1. cubic Nb in Im$\bar{3}$m, migration of the copper interstitial: r2SCAN (remark: not checked against measurements; activation energies built on it missed their lab check) migration barrier (in all three dimensions) 0.04 eV
2. hexagonal MoP in P$\bar{6}$m2, aluminum diffusing by the vacancy mechanism, on the P sublattice, in a pair with one P vacancy: optB86b-vdW on r2SCAN geometries (remark: not checked against measurements; activation energies built on it missed their lab check) migration barrier (within the (001) plane) 1.91 eV, upper bound on the migration barrier (in all three dimensions) 4.67 eV, top of the highest hop in which the guest moves (above the lowest guest-vacancy pair) 1.27 eV
3. AlN, migration of the hydrogen interstitial, path: the lowest for long-range travel within one plane, charge +1: r2SCAN (remark: not checked against measurements) migration barrier 0.88 eV
4. C54-TiSi$_2$, vacancy-mediated boron diffusion on the silicon sublattice, path: the lowest for long-range travel along one line: PBEsol (remark: not checked against measurements) migration barrier 0.76 eV